r2SCAN meta-GGA run on SmLuSi (space group No. 139) finished: mean density of states in a window of roughly ±0.2 eV centred on EF = 1.553 states/eV per atom, near-EF spin polarization = 85.98 %, maximum spin magnetic moment on a single atom = 5.395 μB
r2SCAN meta-GGA run on Cr3S4 (space group R-3), at 4 GPa finished: ΔV/V0 = -4.367 %